[GGA-PBEsol] CsAuSe2 (space group #127), 2 GPa: directional harmonic mean hole mass ⟨1/mh*⟩⁻¹ = 0.816 m0